Crystal & Space group & Case & Functional & Result & expt. \\
\hline
IrLiRb$_{2}$I$_{6}$ & P$\bar{3}$m1, #164 & at 2 GPa & OFR2 & atomic volume 33 Å³/atom & - \\
TaP$_{2}$ & Immm, #71 & - & DFT-HSE06 & atomic volume 16 Å³/atom & - \\
CaAuZn2 & R3m & - & WC & atomic volume 21 Å³/atom & - \\
Heusler AlCo$_{2}$Nb & - & under +3% shear between [001] and [110] & DFT (LDA) & total magnetic moment per atom 0.4 μB/atom & unstrained AlCo2Nb (L2_1, Fm-3m): saturation moment per atom 0.338 μB \\
PtRh$_{4}$Ti & F$\bar{4}$3m, #216 & - & DFT-PBEsol & bulk modulus K 245 GPa & - \\
NaLiTeO4 & I-4 & - & RPA@r²SCAN & E$_{f}$ -1.5 eV per atom & - \\
CrNiF$_{6}$ & R$\bar{3}$, #148 & - & DFT-HSE06 & total magnetic moment per atom 0.0 μB/atom & - \\
Zn$_{6}$AgPd$_{2}$ & P$\bar{6}$2m, #189 & - & vdW-DF3-opt2 & E$_{f}$ -0.2 eV per atom & - \\